Simulation summary

crystal & case & method & remark & E$_{th}$ (thermochemical, 0 K) [eV] \\
\hline
gas-phase ion-pair formation e⁻ + GaH2(SiMe3) → GaH(SiMe3)⁺ + H⁻ + e⁻ & - & r2SCAN-D4//ωB97X-D3(BJ) & not checked against measurements & 8.49 \\
gas-phase dissociative ionization e⁻ + NbCl4(NHMe) → NbCl4 + NHMe⁺ (rearranged) + 2 e⁻ & - & r2SCAN-D4//ωB97X-D3(BJ) & not checked against measurements & 8.81 \\
gas-phase dissociative electron attachment e⁻ + Mo(NtBu)Br → Mo(NtBu) + Br⁻ & - & PBE0-D3(BJ)//ωB97X-D3(BJ) & not checked against measurements; a ground state's spin is unsure & 1.41 \\
gas-phase dissociative electron attachment e⁻ + SiH(OEt)2 → Si(OEt)2⁻ + H & - & r2SCAN-D4//ωB97X-D3(BJ) & not checked against measurements & 1.95 \\
the gas-phase dissociative electron attachment e⁻ + W(CO)(N2) → W(N2)⁻ + CO & - & ωB97M-V//ωB97X-D3(BJ) & not checked against measurements; a ground state's spin is unsure; spin-contaminated & 0.18 \\
gas-phase dissociative electron attachment e⁻ + VCl3(OEt) → VCl3 + OEt⁻ & - & ωB97M-V//ωB97X-D3(BJ) & not checked against measurements & 1.53 \\
the gas-phase dissociative electron attachment e⁻ + GeCl2(CO) → GeCl(CO) + Cl⁻ & - & PBE0-D3(BJ)//ωB97X-D3(BJ) & not checked against measurements & 0.09 \\
the gas-phase dissociative electron attachment e⁻ + BCpCl2 → BCpCl + Cl⁻ & - & ωB97M-V//ωB97X-D3(BJ) & not checked against measurements & 1.42 \\
the gas-phase dissociative ionization e⁻ + Hf(NH2)2 → Hf(NH2)⁺ + NH2 + 2 e⁻ & - & B2GP-PLYP-D3(BJ)//ωB97X-D3(BJ) & not checked against measurements; the spin-orbit correction may lower a closed shell slightly too much & 10.75 \\
electron-induced heterolytic cleavage NbH$_{3}$ → NbH$_{2}$⁺ + H⁻ with isomerization of the cation in the gas phase & - & ωB97M-V//ωB97X-D3(BJ) & not checked against measurements; a structure keeps a stray imaginary mode & 9.04 \\
capture of a free electron by vapor-phase InCl$_{2}$(OH) with dissociation to InCl$_{2}$⁻ + OH & - & ωB97M-V//ωB97X-D3(BJ) & not checked against measurements & 0.17 \\
the gas-phase ion-pair formation e⁻ + WO2(NEtMe)2 → WO(NEtMe)2⁺ + O⁻ + e⁻ & - & r2SCAN-D4//ωB97X-D3(BJ) & not checked against measurements & 11.96 \\
BCl(NH$_{2}$)⁺ + NH$_{2}$ + 2e⁻ channel in electron ionization of gas-phase BCl(NH$_{2}$)$_{2}$ & - & PBE0-D3(BJ)//ωB97X-D3(BJ) & not checked against measurements & 12.29 \\
the gas-phase dissociative ionization e⁻ + AlHI2 → AlHI⁺ + I + 2 e⁻ & - & B2GP-PLYP-D3(BJ)//ωB97X-D3(BJ) & not checked against measurements & 10.54 \\
dissociative electron capture by gaseous C$_{2}$HCl$_{3}$ to form atomic chlorine and CHClCCl⁻ (a loose cluster of fragments) & parent molecule: trichloroethylene & CCSD(T)//ωB97X-D3(BJ) & not checked against measurements & 0.78 \\
fragmentation of a free LuF molecule into Lu⁺ + F⁻ by inelastic electron scattering & - & B2GP-PLYP-D3(BJ)//ωB97X-D3(BJ) & not checked against measurements & 9.22 \\